Calculated properties

Formula & Case & Functional & Remark & Result \\
\hline
amorphous-phase InGaZnO$_{4}$ & Zn atom (with a share of the trapped electrons; neighbours O at 2.02, 2.05, 2.11 and 2.43 Å; nearest metal In at 2.69 Å; 2.67 Å from the defect) at interstitial H (charge -1; as a hydroxyl; nearest metals Ga at 2.3 Å, Ga at 2.4 Å, Ga at 2.7 Å, Zn at 2.7 Å and Zn at 2.7 Å) & LAK on r2SCAN geometries & such values missed their lab check; a learned potential made the glass; the structure isn't a minimum in HSE06; it may ionize in a larger cell; metals trap two of the electrons, and in HSE06 such forms are almost never as stable as charge +1; includes a lasting rearrangement of the glass & ⁶⁷Zn quadrupolar coupling constant C_Q 19.8 MHz; electric field gradient asymmetry parameter 0.42 \\
amorphous 1:1:4 indium-gallium-zinc oxide & Zn atom (bonded to 4 O; 2.44 Å from the defect) at an O vacancy (charge +2; the missing O was bonded to 1 In and 3 Zn; nearest metals In at 2.0 Å, Zn at 2.4 Å, Zn at 2.4 Å, Zn at 2.5 Å and Zn at 3.1 Å) & LAK on r2SCAN geometries & such values missed their lab check; a learned potential made the glass & ⁶⁷Zn quadrupolar coupling constant C_Q 28.3 MHz \\
amorphous In-Ga-Zn oxide (In:Ga:Zn = 2:1:1) & Zn atom (bonded to 4 O at 1.90 to 2.08 Å), defect-free, quenched sample 7 & r2SCAN with semicore states & such values missed their lab check; a learned potential made the glass & ⁶⁷Zn quadrupolar coupling constant C_Q -21.9 MHz \\
amorphous 1:3:6 indium-gallium-zinc oxide & Zn atom (bonded to 4 O and 1 H; to 4 O without the defect; 1.92 Å from the defect) at interstitial H (charge -1; as H on metal; nearest metals Ga at 1.6 Å, Zn at 1.9 Å, Ga at 2.5 Å, Zn at 3.2 Å and Zn at 3.5 Å) & HSE06 on r2SCAN geometries & such values missed their lab check; a learned potential made the glass; usually not the lowest form at this charge & ⁶⁷Zn quadrupolar coupling constant C_Q -18.8 MHz \\
amorphous In-Ga-Zn oxide (In:Ga:Zn = 3:1:2) & Zn atom (bonded to 4 O; 2.26 Å from the defect) at interstitial H (charge +1; as a hydroxyl; nearest metals Zn at 2.3 Å, Zn at 2.5 Å, Zn at 2.5 Å, In at 2.6 Å and In at 2.7 Å) & HSE06 on r2SCAN geometries & such values missed their lab check; a learned potential made the glass; the sign means little, as η is near 1 & ⁶⁷Zn quadrupolar coupling constant C_Q -21.6 MHz \\
amorphous In-Zn mixed oxide with a molar In-to-Zn ratio of 1:3 & Zn atom (bonded to 4 O; 3.58 Å from the defect) at an O vacancy holding two H (charge 0; as two H on metals; the missing O was bonded to 1 In and 3 Zn; nearest metals Zn at 2.1 Å, Zn at 2.1 Å, Zn at 2.3 Å, In at 2.3 Å and Zn at 3.2 Å) & HSE06 on r2SCAN geometries & such values missed their lab check; a learned potential made the glass & ⁶⁷Zn quadrupolar coupling constant C_Q 22.5 MHz \\
amorphous 2:1:3 indium-gallium-zinc oxide & Zn atom (neighbours O at 1.87, 1.89 and 1.90 Å; nearest metal Zn at 3.00 Å; 2.59 Å from the defect) at an O vacancy (charge +2; the missing O was bonded to 2 In, 1 Ga and 1 Zn; nearest metals In at 2.4 Å, In at 2.5 Å, Zn at 2.6 Å, Ga at 2.8 Å and Zn at 2.9 Å) & HSE06 on r2SCAN geometries & such values missed their lab check; a learned potential made the glass & ⁶⁷Zn quadrupolar coupling constant C_Q 56.2 MHz; electric field gradient asymmetry parameter 0.27 \\
amorphous In-Ga-Zn oxide (In:Ga:Zn = 5:1:3) & Zn atom (bonded to 4 O; 3.03 Å from the defect) at interstitial H (charge +1; as a hydroxyl; nearest metals Zn at 2.6 Å, In at 2.8 Å, Zn at 2.8 Å, In at 2.9 Å and Ga at 3.0 Å) & DFT-r2SCAN & such values missed their lab check; a learned potential made the glass; includes a lasting rearrangement of the glass & ⁶⁷Zn quadrupolar coupling constant C_Q 23.5 MHz; electric field gradient asymmetry parameter 0.56 \\
amorphous 4:2:3 indium-gallium-zinc oxide & Zn atom (bonded to 4 O; 3.92 Å from the defect) at an O vacancy holding two H (charge +2; as one H on metal and a hydroxyl; the missing O was bonded to 4 In; nearest metals In at 2.1 Å, In at 2.3 Å, In at 2.6 Å, In at 2.6 Å and In at 3.3 Å) & DFT-r2SCAN & such values missed their lab check; a learned potential made the glass & ⁶⁷Zn quadrupolar coupling constant C_Q 16.8 MHz; electric field gradient asymmetry parameter 0.37 \\
amorphous In-Ga-Zn oxide (In:Ga:Zn = 1:1:2) & Zn atom (bonded to 4 O at 1.89 to 2.05 Å), defect-free, quenched sample 6 & r2SCAN with semicore states & such values missed their lab check; a learned potential made the glass & ⁶⁷Zn quadrupolar coupling constant C_Q -17.5 MHz \\
amorphous Ga-Zn mixed oxide with a molar Ga-to-Zn ratio of 1:1 & Zn atom (bonded to 5 O; to 4 O without the defect; 2.44 Å from the defect) at interstitial H (charge -1; as a hydroxyl; nearest metals Ga at 2.4 Å, Zn at 2.4 Å, Ga at 2.7 Å, Ga at 2.8 Å and Ga at 2.8 Å) & HSE06 on r2SCAN geometries & such values missed their lab check; a learned potential made the glass; metals trap two of the electrons, and in HSE06 such forms are almost never as stable as charge +1; includes a lasting rearrangement of the glass & ⁶⁷Zn quadrupolar coupling constant C_Q 22.3 MHz \\
amorphous 1:4:1 indium-gallium-zinc oxide & Zn atom (bonded to 4 O; to 5 O without the defect; 2.92 Å from the defect) at interstitial H (charge -1; as a hydroxyl; nearest metals Ga at 2.6 Å, In at 2.7 Å, In at 2.8 Å, In at 2.9 Å and Zn at 2.9 Å) & DFT-r2SCAN & such values missed their lab check; a learned potential made the glass; metals trap two of the electrons, and in HSE06 such forms are almost never as stable as charge +1; includes a lasting rearrangement of the glass & ⁶⁷Zn quadrupolar coupling constant C_Q 21.3 MHz; electric field gradient asymmetry parameter 0.22 \\
amorphous In-Zn mixed oxide with a molar In-to-Zn ratio of 1:5 & Zn atom (bonded to 4 O; 2.25 Å from the defect) at an O vacancy (charge +2; the missing O was bonded to 4 Zn; nearest metals Zn at 1.9 Å, Zn at 2.3 Å, Zn at 2.3 Å, Zn at 2.6 Å and Zn at 3.1 Å) & HSE06 on r2SCAN geometries & such values missed their lab check; a learned potential made the glass & ⁶⁷Zn quadrupolar coupling constant C_Q 29.7 MHz \\
amorphous Ga-Zn mixed oxide with a molar Ga-to-Zn ratio of 2:1 & Zn atom (neighbours O at 1.93, 1.99 and 2.09 Å; H at 1.72 Å; nearest metal Zn at 2.71 Å; 1.72 Å from the defect) at interstitial H (charge -1; as H on metal; nearest metals Zn at 1.7 Å, Zn at 1.8 Å, Zn at 1.9 Å, Ga at 3.1 Å and Ga at 3.5 Å) & HSE06 on r2SCAN geometries & such values missed their lab check; a learned potential made the glass; usually not the lowest form at this charge; includes a lasting rearrangement of the glass & ⁶⁷Zn quadrupolar coupling constant C_Q -16.3 MHz; electric field gradient asymmetry parameter 0.61 \\
amorphous 5:1:6 indium-gallium-zinc oxide & Zn atom (bonded to 4 O; 3.26 Å from the defect) at an O vacancy (charge +2; the missing O was bonded to 2 In and 1 Ga; nearest metals In at 2.2 Å, Ga at 2.5 Å, Zn at 3.2 Å, Zn at 3.3 Å and In at 3.3 Å) & LAK on r2SCAN geometries & such values missed their lab check; a learned potential made the glass; includes a lasting rearrangement of the glass & ⁶⁷Zn quadrupolar coupling constant C_Q -15.7 MHz \\
amorphous In-Zn mixed oxide with a molar In-to-Zn ratio of 1:2 & Zn atom (bonded to 4 O at 1.89 to 2.11 Å), defect-free, quenched sample 2 & HSE06 on r2SCAN geometries & such values missed their lab check; a learned potential made the glass & ⁶⁷Zn quadrupolar coupling constant C_Q 28.8 MHz \\